ωB97M-V//ωB97X-D3(BJ) gives the product complex of the gas-phase abstraction Cu(dmap)2 + OH → Cu(CH3N(CH3)CHCH(CH3)O)(dmap) + H2O (singlet; dmap: 1-dimethylamino-2-propoxide) (remark: not checked against measurements) a ΔH_298 with respect to the isolated reactants of -181.9 kJ mol⁻¹. DD-r2SCAN predicts that the C(Si)–Hf(Si) center in beta-silicon nitride (total magnetic moment 1 μB for q = -1 and 0 μB for q = -2) (remark: it has rearranged away from the named sites) has a mass-weighted lattice relaxation ΔQ between the -1 and -2 charge states of 6.11 amu^½ Å and a largest atomic displacement between the -1 and -2 charge states of 1.16 Å. PBEsol on r2SCAN geometries gives Fe migration by the vacancy mechanism in TaC (Fm-3m) (on Ta's site, paired with a vacancy of Ta) (remark: the same calculation in r2SCAN missed its lab check) an Ea for diffusion at constant cv of 4.48 eV. HSE06 (partly with r2SCAN force constants) + T-matrix and Boltzmann transport gives Sr on In's site in ZnInGaO4 (R3m) (ordered model, charge -1, no free-carrier scattering, 1e20 defects/cm³, averaged over directions) (remark: the same calculation in r2SCAN missed its lab check on dopants that give free carriers; the real, disordered material conducts heat much less well) a lattice thermal conductivity κL at room temperature in the mass-only approximation for defect scattering of 24.3 W m⁻¹ K⁻¹. DFT-HSE06 predicts that B on C's site next to Sn on C's site in C (Fd-3m) (charge 0, spin 1/2, about C3v symmetry, nucleus: B with 3 C at 1.54 Å and 1 Sn at 1.94 Å, part of the defect and with the most spin) (remark: in a test radical the isotropic part was over 25% off the all-electron value) has an isotropic hyperfine parameter a for ¹¹B of 77.9 MHz and a dipolar hyperfine coupling T of ¹¹B (A∥ = a_iso + 2T) of 30.5 MHz. rev-vdW-DF2 gives a substitutional Ge atom in the top layer of Ti(0001) (remark: magnetic, but relaxed without spin) a perpendicular height of germanium measured from the outermost atoms of the clean surface of 0.23 Å, a Ge displacement from the ideal lattice site of 0.23 Å, a minimum Ge–Ti interatomic distance of 2.84 Å, a net charge on germanium (Bader partitioning) of -1.41 e and a maximum host-atom displacement of 0.11 Å. PBEsol on HSE06 geometries predicts that Ca on Zr's site next to Ti on Zr's site in monoclinic ZrO2 (P21/c) (charge -1, spin 1/2, about C1 symmetry, nucleus: O with 3 Zr at 2.05 to 2.18 Å, 2.76 Å from the atom with the most spin) (remark: this charge is never the stable one) has a ¹⁷O isotropic hyperfine coupling constant of -1.86 MHz, an axial component of the ¹⁷O hyperfine tensor, (A∥ − A_iso)/2 of -4.25 MHz, a ¹⁷O quadrupole coupling constant of -0.49 MHz and a site spin magnetisation (Voronoi-cell integration) of 0.026 electrons. RPBE//rev-vdW-DF2 predicts that Al–N(CH3)2 bond cleavage in Al(N(CH3)2)(Cp)*, giving Al(Cp)* and N(CH3)2*, on Al-terminated NiAl(100) (remark: an adsorbate's ring lies on the surface, and has nearly left its metal) has a forward activation barrier from the adsorbed reactant of 1.07 eV. HISS gives F occupying the oxygen site in amorphous 1:1:2 In-Ga-Zn oxide (remark: a learned potential made the glass; not checked against measurements; a lower hop is often missed; one hop doesn't show how mobile it is; the sites that gave a value needn't be typical) a σ(Em,min) over sites, F single hop, q = +1 of 0.46 eV. BEEF-vdW on rescaled rev-vdW-DF2 geometries predicts that interstitial F in the subsurface of Co/Si-terminated CoSi(100) (1.3 F atoms/nm², lowest-energy site 2.15–4.3 Å below the surface) (remark: the same calculation in rev-vdW-DF2 missed its lab check on pure metals; the clean slab may be magnetic) has an energy change on inserting one F atom into the solid from gaseous HF with evolution of ½ H2 gas (negative if energy is released) of 4.74 eV. LAK with a full core hole on r2SCAN geometries gives an O atom (neighbours Ga at 1.83 Å (which has 5 O), Ga at 1.84 Å (4 O), Zn at 2.11 Å (5 O)) in amorphous GaZnO_x (Ga/Zn = 5/1) (quenched structure 3, no defects, broadening of 1 eV, energy axis shifted so the ZnO peak matches experiment) (remark: such values missed their lab check; a learned potential made the glass) an O K-edge absorption onset at a cross section of 0.25 Mb of 532.42 eV, an O K-edge absorption centroid position in the 528–548 eV window of 538.39 eV and an O K-edge absorption peak energy (single peak) of 534.6 eV. PBEsol on rescaled r2SCAN geometries gives the Mo–Mo solute pair (both atoms on Cu lattice sites) in Cu (copper) (Fm-3m, #225) (supercell of 108 sites, pair distance 4.41 Å, ideal sites 4.37 Å apart, 2 shared host neighbours) (remark: the same calculation in r2SCAN missed its lab check on indium's pairs in Cu and Ag; the interaction reaches far, so further shells and periodic images may matter) a pair binding energy (positive when binding is favorable) of 0.176 eV. PBEsol + Kubo-Greenwood predicts that disorder due to antisite defects in CoSi2 (cobalt disilicide) (Fm-3m, #225) (chemical long-range order 0.74 (1 ordered, 0 random), started with aligned moments, static atoms, averaged over all directions) (remark: not checked against measurements; not fully relaxed) has a residual resistivity ρ_↑ of the spin channel parallel to the initial magnetic moments of 270 micro-ohm cm and a spin-resolved residual resistivity for spin opposite to the starting magnetization of 360 micro-ohm cm. binary-encounter-Bethe (BEB) theory on Hartree-Fock orbitals with an ωB97M-V threshold gives gaseous BCl2(NHtBu) (name: (tert-butylamino)dichloroborane) (remark: this method missed its lab check) a peak value of the total electron ionisation cross-section Q_ion of 19.8 Å². r2SCAN with half a core hole gives an O atom (neighbours Ga at 1.81 Å (which has 4 O), Zn at 1.90 Å (4 O), Zn at 1.90 Å (4 O); 3.13 Å from the defect) at an O vacancy (charge +2; the missing O was bonded to 2 Ga and 2 Zn; nearest metals Ga at 2.1 Å, Zn at 2.2 Å, Ga at 2.4 Å, Ga at 3.5 Å and Zn at 3.5 Å) in amorphous GaZnO_x (Ga/Zn = 2/1) (broadening width 1 eV, energies corrected to reproduce the experimental peak in ZnO) (remark: not checked against measurements; a learned potential made the glass; includes a lasting rearrangement of the glass) a cross-section at the top of the only O K-edge NEXAFS peak of 1.55 Mb. optB88-vdW on rev-vdW-DF2 geometries gives an ordered monolayer of the amine C10H6F17N (R-NH2 → RNH2*, R = 1H,1H,2H,2H-perfluorodecyl) on pristine Co(0001) (grafting density 3.17 molecules/nm², 1 per simulation cell) (remark: not checked against measurements; uncertain by about 0.2 μB) a m_spin(coated FM slab) − m_spin(uncoated FM slab) of -0.3 μB per molecule.